A C atom (in C6H20HfN3O3Zr; bonded to 3 H and N; one of 6 alike) of the adsorbed product of the step Zr-O-H* + Hf(NMe2)4 → Zr-O-Hf(NMe2)3* + HNMe2 (earlier: ZrCl4 binds at O-H and loses Cl as HCl, then H2O replaces the grafted group's Cl with OH, releasing HCl (three times)) on α-cristobalite SiO2(101) surface with 4.9 single silanol groups per nm² (coverage = 0.61/nm2) was studied in PBEsol ΔSCF on r2SCAN+rVV10 geometries (remark: its lab check passed, but had no case like this; the product may have lower forms), where its core-level C 1s binding energy (from the vacuum level of the adsorbate-free surface, calibrated to one measured line) equals 290.70 eV.

A C atom (in C2H6N; bonded to 3 H and N; one of 4 alike) of reacted Sn(NMe2)4 (split into C4H12N2Sn (on Mo) and 2 × C2H6N (on Mo)) on bare Mo(110) slab (coverage = 0.89/nm2) was studied in r2SCAN ΔSCF on r2SCAN+rVV10 geometries (remark: its lab check passed, but had no case like this; other products may be lower), where its core-level C 1s binding energy (from the Fermi level, calibrated to one measured line) equals 285.44 eV.